{"formula": "β-trisilicon tetranitride", "case": "Mg atom occupying a Si lattice site adjacent to a Ti atom occupying a Si lattice site, total spin moment of 1 μB in the +1 charge state and 0 μB in the 0 charge state", "xc": "HISS", "remark": "from an extrapolated curve; such barriers missed their lab check, and real ones can be far lower", "classical hole-capture energy barrier from the crossing of the configuration-coordinate curves, initial charge 0 [eV]": 0.03, "Marcus hole-capture barrier, q = 0 [eV]": 0.03}
{"formula": "quartz-type germanium oxide", "case": "Ptᵢ migration, path: the lowest for long-range travel along one line, charge +2", "xc": "r2SCAN meta-GGA", "remark": "a rival form or path lies close; not checked against measurements", "activation volume for migration (positive when the barrier increases with pressure) [Å3]": 10.7, "∂E_m/∂ε_biax in the (001) plane, tensile strain positive [meV/%]": -49, "lowest (signed) strain coefficient of the migration energy among orientations, under uniaxial tension along [100] [meV/%]": -28, "maximum strain derivative of the migration barrier over orientations, uniaxial stress along [100] (tensile strain positive) [meV/%]": 7}
{"formula": "reaction Ni(CH2CHCH2)(Cp)* → Ni(CH2CCH2)(Cp)* + H* on Ni-terminated δ-Ni2Si(100) (axes b < a < c) precovered with 7.6 H per nm²", "case": "lateral cell area: 1.05 nm²", "xc": "harmonic transition-state theory on RPBE//rev-vdW-DF2", "remark": "the layer rearranges into a higher form than its reference, and a lower one may exist; an adsorbate's ring lies on the surface, and has nearly left its metal; the surface itself rearranges; only an estimate, as no saddle converged; may be too fast, as any rise to the separated fragments isn't counted; the reactant is unbound in this method, so this means little", "log10 of the rate constant of the forward reaction in s⁻¹ at 200 °C": 3.8, "log10 of the rate constant of the forward reaction in s⁻¹ at 300 °C": 5.5, "log10 of the rate constant of the forward reaction in s⁻¹ at 400 °C": 6.7}
{"formula": "(101) surface of α-cristobalite SiO₂ with a single-silanol density of 4.9 nm⁻²", "case": "C atom (in C8H12Ir; bonded to H, 2 C and Ir; one of 4 alike) of the adsorbed product of the step O-H* + Ir(EtCp)(cod) → O-Ir(cod)* + EtCpH (cod = 1,5-cyclooctadiene), surface coverage 0.61 nm⁻²", "xc": "HSE06 ΔSCF on r2SCAN+rVV10 geometries", "remark": "not checked against measurements; the product may have lower forms", "core-level C 1s binding-energy shift (relative to C bonded to H, 2 C and Ir in gaseous Ir(EtCp)(cod), C-C 1.42 to 1.44 Å, C-Ir 2.28 Å) [eV]": -0.02}
{"formula": "amorphous In-Ga-O with In:Ga = 1:1", "case": "O atom (bonded to 3 In and 1 Ga at 1.93 to 2.33 Å), pristine structure from quench run 7", "xc": "r2SCAN with semicore states", "remark": "such values missed their lab check; a learned potential made the glass", "¹⁷O quadrupolar coupling constant C_Q [MHz]": 2.89}
{"formula": "diffusion of silicon along the Σ3 (112)[11̄0] symmetrical tilt grain boundary in body-centered cubic tungsten", "xc": "RPBE", "remark": "the same calculation in r2SCAN missed its lab check", "E_a along [11̄0], with any defect formation energy included [eV]": 4.43, "E_a along [111̄], with any defect formation energy included [eV]": 4.36, "activation energy in the easiest direction minus the bulk value [eV]": -0.33, "activation energy in the easiest direction minus the bulk value, plus the segregation energy [eV]": -0.69}
{"formula": "amorphous indium gallium zinc oxide with an atomic ratio of In:Ga:Zn = 4:1:1", "case": "Ga atom (bonded to 5 O; 3.79 Å from the defect) at an O vacancy with one H 3.5 Å away (charge -1; as H on metal; the missing O was bonded to 2 In and 1 Ga; the metals nearest to the vacant site are In at 1.7 Å, In at 1.8 Å, In at 2.1 Å, In at 3.0 Å and In at 3.6 Å)", "xc": "r2SCAN meta-GGA", "remark": "such values missed their lab check; a learned potential made the glass; it may ionize in a larger cell; metals trap two of the electrons, and in HSE06 such forms are almost never as stable as charge +1", "nuclear quadrupole coupling constant C_Q of ⁷¹Ga [MHz]": -6.5, "asymmetry parameter η of the electric field gradient tensor": 0.59}
{"formula": "HCHO on ethylbenzene-modified Mo(110) (1.7 ethylbenzene molecules nm⁻²)", "case": "1.75 nm² cell, PhEt: ethylbenzene", "xc": "r2SCAN+rVV10//rev-vdW-DF2", "remark": "the same calculation in rev-vdW-DF2 missed its lab check on clean surfaces; the search may have missed a lower arrangement of the layer", "adsorption energy ΔE_ads (exothermic negative) [eV]": -2.66}